Calculated properties

Crystal & Case & Theory & Remark & Initial-state Ga 1s core-level binding energy shift relative to the Ga average in the defect-free film [eV] & Initial-state Ga 1s core-level binding energy shift relative to the same atom in the defect-free structure [eV] \\
\hline
amorphous Ga-Zn oxide (Ga:Zn = 5:1) & Ga atom (bonded to 4 O; 3.37 Å from the defect) at interstitial H (charge -1; as H on metal; nearest metals Ga at 1.5 Å, Ga at 2.5 Å, Ga at 2.8 Å, Ga at 2.9 Å and Ga at 2.9 Å) & r2SCAN & not checked against measurements; a learned potential made the glass; usually not the lowest form at this charge; includes a lasting rearrangement of the glass; without the cell's charged background, about 0.2 eV higher per unit of positive charge; with the core hole its sign may differ & 0.09 & 0.06 \\
amorphous In-Ga oxide (In:Ga = 1:5) & Ga atom (bonded to 5 O; 2.76 Å from the defect) (the higher in shift of 2 such) at interstitial H (charge -1; as a hydroxyl; nearest metals Ga at 2.6 Å, Ga at 2.6 Å, Ga at 2.8 Å, Ga at 2.8 Å and In at 3.0 Å) & r2SCAN & not checked against measurements; a learned potential made the glass; the structure isn't a minimum in HSE06; metals trap two of the electrons, and in HSE06 such forms are almost never as stable as charge +1; includes a lasting rearrangement of the glass; without the cell's charged background, about 0.2 eV higher per unit of positive charge; with the core hole its sign may differ & 0.47 & 0.47 \\
amorphous In-Ga-Zn-O (In:Ga:Zn = 1:4:1) & Ga atom (bonded to 4 O; 3.05 Å from the defect) at interstitial H (charge +1; as a hydroxyl; nearest metals Ga at 2.4 Å, Ga at 2.4 Å, Ga at 2.8 Å, Zn at 3.0 Å and Ga at 3.1 Å) & r2SCAN & not checked against measurements; a learned potential made the glass; without the cell's charged background, about 0.2 eV higher per unit of positive charge; with the core hole its sign may differ & 0.05 & 0.09 \\
amorphous In-Ga-Zn-O (In:Ga:Zn = 2:3:1) & Ga atom (bonded to 5 O; 3.94 Å from the defect) at an O vacancy (charge 0; the missing O was bonded to 1 In, 1 Ga and 1 Zn; nearest metals In at 1.8 Å, Ga at 2.0 Å, Zn at 2.2 Å, In at 3.3 Å and In at 3.5 Å) & r2SCAN & not checked against measurements; a learned potential made the glass; includes a lasting rearrangement of the glass; with the core hole its sign may differ & -0.22 & 0.06 \\